Calculated properties

DD-RSH-CAM predicts that interstitial H in GaAlSb2 (space group I-42d) has a (+1/-1) charge transition level above the VBM of 0.47 eV and a (+1/-1) charge transition level below the CBM of 0.99 eV.
r2SCAN meta-GGA gives orthorhombic MgPt2Al5 (space group Immm, no. 71) an electric field gradient Vzz at Pt of -21.5 ×10²¹ V/m² and an electric field gradient asymmetry η at the platinum nucleus of 0.52.
r2SCAN meta-GGA predicts that tulameenite (FePt2Cu) has an electric field gradient Vzz at Pt of 12.1 ×10²¹ V/m² and an electric field gradient asymmetry η at the platinum nucleus of 0.00.
HSE06 + spin-orbit coupling gives free carriers (electrons) in orthorhombic LiBaGe2 (space group Pnma, no. 62) a thermopower at 900 K for a doping level of 1e+19 cm⁻³ of 4 μV/K, a thermopower at 900 K for a doping level of 1e+20 cm⁻³ of 4 μV/K and a thermopower at 900 K for a doping level of 1e+21 cm⁻³ of 9 μV/K.